We ran HSE06 hybrid DFT on the (11-20) surface of KLaSSe (R3m) (6.5 Å film) and found that its γ_surf is 0.69 J m-2.

We ran DFT (PBEsol) on the (110) surface of VCo2Ga3 (P4/mmm) (3.9 Å film) and found that its γ_surf is 1.78 J m-2.

When the (100) surface of HoSF (P4/nmm) (5.6 Å film) is calculated with SevenNet-0 (machine-learned potential), the γ_surf is 0.82 J m-2.

We ran DFT (PBEsol) on the ZrCoCu₂(100) surface (I4/mmm, no. 139) (7.2 Å thick) and found that its γ_surf is 2.27 J m-2.

When the ordered Mg₀.₅Hg₀.₅S(010) surface (Pmc2₁, no. 26) (7.0 Å thick) is calculated with DFT (PBEsol), the γ_surf is 0.23 J m-2.

We ran HSE06 hybrid DFT on the Rb₂MnHgCl₆(11-20) surface (R-3, no. 148) (10.9 Å thick) (remark: not the ground state) and found that its γ_surf is 0.04 J m-2.

When the Ti₃FeRh₂(101) surface (P4/mmm, no. 123) (11.2 Å thick) is calculated with OFR2 (remark: doubtful: it includes the strain energy of another functional's geometry), the γ_surf is 2.52 J m-2.

When the (10-10) surface of HfZr2C3 (P-3m1) (8.5 Å film) is calculated with WC (remark: doubtful: it includes the strain energy of another functional's geometry), the γ_surf is 4.03 J m-2.

We ran PBEsol+SOC on the (110) surface of Mn2FeAl3 (P4/mmm) (4.0 Å film) and found that its γ_surf is 2.08 J m-2.

When the Ba₂RhNi₂(11-20) surface (R-3m, no. 166) (8.5 Å thick) is calculated with HISS (remark: doubtful: it includes the strain energy of another functional's geometry), the γ_surf is 0.76 J m-2.

When the LaAgZn₂(100) surface (Pnma, no. 62) (10.5 Å thick) is calculated with BEEF-vdW (remark: doubtful: it includes the strain energy of another functional's geometry), the γ_surf is 0.95 J m-2.

We ran DFT-LDA on the (10-10) surface of SrMgSe2 (R-3m) (9.5 Å film) (remark: doubtful: it includes the strain energy of another functional's geometry) and found that its γ_surf is 0.84 J m-2.

When the La₂Fe₂P₂N(110) surface (C2/m, no. 12) (3.5 Å thick) is calculated with r2SCAN meta-GGA, the γ_surf is 1.25 J m-2.

When the La₃NTeSe(010) surface (P2₁/m, no. 11) (6.3 Å thick) is calculated with PET-OMAD-S (machine-learned potential), the γ_surf is 0.76 J m-2.

When the TiNbCN(110) surface (I4₁md, no. 109) (4.6 Å thick) is calculated with BEEF-vdW (remark: doubtful: it includes the strain energy of another functional's geometry), the γ_surf is 3.04 J m-2.

When the Pt₂Ni₃Al₅(110) surface (P4/mmm, no. 123) (6.3 Å thick) is calculated with optPBE-vdW (remark: doubtful: it includes the strain energy of another functional's geometry), the γ_surf is 1.32 J m-2.